LAK + Landauer transport gives asymmetric Σ75 boundary between bcc Mo grains with (3 -4 0) and (2 -11 10) boundary planes, misorientation 52.2°, with an interstitial C atom (site ranked 118 of 140 from the most stable by a learned potential, 0.67 solute atoms per nm²) (remark: the same calculation in r2SCAN missed its lab check on pure metals' clean boundaries) a specific resistance added to the clean boundary's of 0.018 fΩ m², a specific resistance of 1.02 fΩ m², a mean electron reflection probability (incident from the (3 -4 0) grain) of 54.0 %, a mean electron reflection probability (incident from the (2 -11 10) grain) of 53.2 % and a Landauer conductance per area of 0.5271 ×10¹⁵ S/m².

PBEsol + SOC + Landauer transport gives the aluminum-containing Σ = 3 (112)[1-10] symmetrical tilt boundary in face-centred cubic Ir (substituting for Ir, 5.52 solute atoms per nm²) (remark: the same calculation in r2SCAN missed its lab check on pure metals' clean boundaries; may not be converged) a specific resistance added to the clean boundary's of 0.175 fΩ m², a specific resistance of 0.777 fΩ m², a mean electron reflection probability of 59.6 % and a Landauer conductance per area of 0.7677 ×10¹⁵ S/m².

PBEsol + Landauer transport predicts that titanium on the Ru sublattice at the Σ3 (112)[1-10] symmetric tilt grain boundary in RuAl with the CsCl structure (1.15 solute atoms per nm²) (remark: the same calculation in r2SCAN missed its lab check on pure metals' clean boundaries; may not be converged) has a specific resistance added to the clean boundary's of 0.225 fΩ m², a specific resistance of 0.847 fΩ m², a mean electron reflection probability of 53.6 % and a Landauer conductance per area of 0.6331 ×10¹⁵ S/m².

PBEsol + Landauer transport predicts that Cu substituting for Sc at the Σ11 (113)[1-10] symmetric tilt grain boundary in L12 Al3Sc (0.9 solute atoms per nm²) (remark: the same calculation in r2SCAN missed its lab check on pure metals' clean boundaries; may not be converged) has a specific resistance added to the clean boundary's of -0.15 fΩ m², a specific resistance of 1.57 fΩ m², a mean electron reflection probability of 47.4 % and a Landauer conductance per area of 0.3024 ×10¹⁵ S/m².